Computed values

1. YAlC (Cmcm), wavelength: 1550, thickness: 10: r²SCAN lowest principal plasma energy 2.32 eV, intermediate principal plasma energy normalized to the largest 0.74, R(1550 nm) 50 %, quasi-static Q_LSPR (−ε_1/ε_2) at 1550 nm 0.00, CIE L* 70, a* (CIE 1976 L*a*b*) 1
2. Sc3RhSi3 (Pnma), wavelength: 555, thickness: 200: PBEsol lowest principal plasma energy 1.62 eV, intermediate principal plasma energy normalized to the largest 0.95, R(555 nm) 48 %, quasi-static Q_LSPR (−ε_1/ε_2) at 555 nm 0.00, CIE L* 74.7, a* (CIE 1976 L*a*b*) 1
3. CrIrO4 (Cmmm), wavelength: 633, thickness: 10: r²SCAN lowest principal plasma energy 2.19 eV, intermediate principal plasma energy normalized to the largest 0.93, R(633 nm) 19 %, quasi-static Q_LSPR (−ε_1/ε_2) at 633 nm 0.00, CIE L* 48, a* (CIE 1976 L*a*b*) 9
4. Y4As3S (I4/mmm): r²SCAN lowest principal plasma energy 3.68 eV, intermediate principal plasma energy normalized to the largest 1, solar absorption efficiency of a flat surface 62 %, visible light transmittance of a film 10 nm thick 51 %, quasi-static Q_LSPR (−ε_1/ε_2) at 633 nm 0.00, R(633 nm) 28 %
5. Ga3Te (R-3m), wavelength: 633, thickness: 10: PBEsol lowest principal plasma energy 7.22 eV, intermediate principal plasma energy normalized to the largest 0.90, R(633 nm) 79 %, quasi-static Q_LSPR (−ε_1/ε_2) at 633 nm 1.09, CIE L* 91, a* (CIE 1976 L*a*b*) 1
6. Zr7N8 (P-1): r2SCAN+rVV10 lowest principal plasma energy 3.72 eV, intermediate principal plasma energy normalized to the largest 0.86, solar absorption efficiency of a flat surface 43 %, visible light transmittance of a film 10 nm thick 73 %, quasi-static Q_LSPR (−ε_1/ε_2) at 633 nm 1.24, R(633 nm) 64 %
7. GaTa4Te4Se4 (F-43m): r2SCAN+rVV10 lowest principal plasma energy 0.62 eV, intermediate principal plasma energy normalized to the largest 1, solar absorption efficiency of a flat surface 66 %, visible light transmittance of a film 200 nm thick 1 %, quasi-static Q_LSPR (−ε_1/ε_2) at 555 nm 0.00, R(555 nm) 33 %
8. Ba2YCu2CoO7 (Ima2), wavelength: 633, thickness: 10: r²SCAN lowest principal plasma energy 0.11 eV, intermediate principal plasma energy normalized to the largest 0.98, R(633 nm) 17 %, quasi-static Q_LSPR (−ε_1/ε_2) at 633 nm 0.00, CIE L* 46, a* (CIE 1976 L*a*b*) 4
9. Nd2Zn6Ge3 (P-62m), wavelength: 918, thickness: 10: r²SCAN lowest principal plasma energy 1.69 eV, intermediate principal plasma energy normalized to the largest 0.78, R(918 nm) 54 %, quasi-static Q_LSPR (−ε_1/ε_2) at 918 nm 0.00, CIE L* 82, a* (CIE 1976 L*a*b*) -2
10. IrAl3 (P63/mmc), wavelength: 633, thickness: 10: r²SCAN lowest principal plasma energy 3.33 eV, intermediate principal plasma energy normalized to the largest 0.93, R(633 nm) 38 %, quasi-static Q_LSPR (−ε_1/ε_2) at 633 nm 0.00, CIE L* 68, a* (CIE 1976 L*a*b*) 0.00
11. InNb2O6 (C2/m): r²SCAN lowest principal plasma energy 1.04 eV, intermediate principal plasma energy normalized to the largest 0.73, solar absorption efficiency of a flat surface 74 %, visible light transmittance of a film 10 nm thick 90 %, quasi-static Q_LSPR (−ε_1/ε_2) at 633 nm 0.00, R(633 nm) 13 %
12. Ho3SnTe2 (C2/m): r²SCAN lowest principal plasma energy 3.77 eV, intermediate principal plasma energy normalized to the largest 1, solar absorption efficiency of a flat surface 60 %, visible light transmittance of a film 10 nm thick 39 %, quasi-static Q_LSPR (−ε_1/ε_2) at 633 nm 0.00, R(633 nm) 37 %